Computed values

Q: What does DFT (r2SCAN) give for Ca1 In1 in Pm-3m, No. 221 (constrained to the CaLi lattice)?
A: The elastic tensor component C44 is 24.46 GPa, the polycrystalline P-wave velocity is 3.177 km s⁻¹, the transverse wave speed cT in a polycrystalline solid is 1.912 km s⁻¹ and the elastic Debye temperature θD is 198.1 K.

Q: What does MACE-MPA-0 (machine-learned potential) give for Co3GaGe2 in P6/mmm?
A: The elastic tensor component C44 is 76.72 GPa, the VRH Poisson's ratio is 0.272, the polycrystalline P-wave velocity is 5.893 km s⁻¹, the transverse wave speed cT in a polycrystalline solid is 3.300 km s⁻¹ and the elastic Debye temperature θD is 454.4 K.

Task: estimate the DFT-PBEsol result for L21 TiNi2Ga.
Answer: elastic tensor component C44 102.9 GPa, VRH Poisson's ratio 0.357, polycrystalline P-wave velocity 5.754 km s⁻¹, transverse wave speed cT in a polycrystalline solid 2.712 km s⁻¹ and elastic Debye temperature θD 394.0 K

Task: estimate the PET-MAD-S 1.6 (machine-learned potential) result for Cs2 F6 Li1 Rh1 in P-3m1, No. 164.
Answer: elastic tensor component C44 7.02 GPa and VRH Poisson's ratio 0.303

Q: What does SevenNet-l3i5 (machine-learned potential) give for Ta2Zn2C in R-3m (on the lattice of Ta2Au2C)?
A: The elastic tensor component C44 is 14.62 GPa, the VRH Poisson's ratio is 0.350, the polycrystalline P-wave velocity is 3.403 km s⁻¹, the transverse wave speed cT in a polycrystalline solid is 1.635 km s⁻¹ and the elastic Debye temperature θD is 218.1 K.

Task: estimate the DFT-PBEsol result for Al in Fm-3m.
Answer: elastic tensor component C44 34.02 GPa, VRH Poisson's ratio 0.336, polycrystalline P-wave velocity 6.673 km s⁻¹, transverse wave speed cT in a polycrystalline solid 3.318 km s⁻¹ and elastic Debye temperature θD 438.5 K
In experiments on it, the C44 is 28.5 GPa (fcc), the Poisson's ratio is 0.33 (>99.5% pure), the longitudinal speed of sound is 6.26 km/s (293 K, isotropic solid), the transverse speed of sound is 3.13 km/s (at 5 MHz) and the Debye temperature is 394 K (fcc).

Q: What does DFT-PBEsol give for α′-Ag3In in Pm-3m?
A: The elastic tensor component C44 is 45.88 GPa, the VRH Poisson's ratio is 0.380, the polycrystalline P-wave velocity is 3.686 km s⁻¹, the transverse wave speed cT in a polycrystalline solid is 1.620 km s⁻¹ and the elastic Debye temperature θD is 208.8 K.

Q: What does MACE-MPA-0 (machine-learned potential) give for BeHg2Se2Te in P3m1?
A: The elastic tensor component C44 is 13.92 GPa, the VRH Poisson's ratio is 0.337, the polycrystalline P-wave velocity is 3.181 km s⁻¹, the transverse wave speed cT in a polycrystalline solid is 1.578 km s⁻¹ and the elastic Debye temperature θD is 174.1 K.

Task: estimate the MACE-MPA-0 (machine-learned potential) result for Co1 Na1 P2 V1 in I-4m2, No. 119.
Answer: elastic tensor component C44 40.27 GPa, VRH Poisson's ratio 0.198, polycrystalline P-wave velocity 5.210 km s⁻¹, transverse wave speed cT in a polycrystalline solid 3.196 km s⁻¹ and elastic Debye temperature θD 425.9 K

Task: estimate the MACE-MPA-0+D3(BJ) (machine-learned potential) result for Ag1 Al1 Cd2 Te4 in I-42m, No. 121.
Answer: elastic tensor component C44 19.09 GPa, VRH Poisson's ratio 0.367, polycrystalline P-wave velocity 3.228 km s⁻¹, transverse wave speed cT in a polycrystalline solid 1.478 km s⁻¹ and elastic Debye temperature θD 155.3 K

Q: What does PET-OMAD-S (machine-learned potential) give for Mg1 Rh4 Ti1 Zn2 in P4/mmm, No. 123?
A: The elastic tensor component C44 is 98.70 GPa, the VRH Poisson's ratio is 0.305, the polycrystalline P-wave velocity is 5.452 km s⁻¹, the transverse wave speed cT in a polycrystalline solid is 2.889 km s⁻¹ and the elastic Debye temperature θD is 402.2 K.

Task: estimate the SOGGA11 result for Ag3 Hf1 Na1 S4 in P-43m, No. 215.
Answer: elastic tensor component C44 11.78 GPa, VRH Poisson's ratio 0.264, polycrystalline P-wave velocity 3.243 km s⁻¹, transverse wave speed cT in a polycrystalline solid 1.836 km s⁻¹ and elastic Debye temperature θD 199.8 K

Q: What does EAM (force field) give for Al2 Mo5 in R-3m, No. 166?
A: The elastic tensor component C44 is 70.70 GPa, the VRH Poisson's ratio is 0.309, the polycrystalline P-wave velocity is 5.837 km s⁻¹, the transverse wave speed cT in a polycrystalline solid is 3.067 km s⁻¹ and the elastic Debye temperature θD is 404.0 K.

Q: What does DFT-PBEsol give for Al3 Ti4 V1 in I4/mmm, No. 139?
A: The elastic tensor component C44 is 102.6 GPa, the VRH Poisson's ratio is 0.330, the polycrystalline P-wave velocity is 6.706 km s⁻¹, the transverse wave speed cT in a polycrystalline solid is 3.380 km s⁻¹ and the elastic Debye temperature θD is 453.0 K.

Q: What does PET-OMat-S (machine-learned potential) give for Mg2CuAlSe4 in I-42m?
A: The elastic tensor component C44 is 28.49 GPa, the VRH Poisson's ratio is 0.320, the polycrystalline P-wave velocity is 4.641 km s⁻¹, the transverse wave speed cT in a polycrystalline solid is 2.390 km s⁻¹ and the elastic Debye temperature θD is 274.5 K.

Q: What does DFT-PBEsol give for Cs1 Gd4 Rb3 Se8 in R-3m, No. 166?
A: The elastic tensor component C44 is 23.36 GPa, the largest single-site spin moment (m_max) is 6.939 μ_B, the VRH Poisson's ratio is 0.252, the polycrystalline P-wave velocity is 3.474 km s⁻¹, the transverse wave speed cT in a polycrystalline solid is 2.000 km s⁻¹ and the elastic Debye temperature θD is 211.2 K.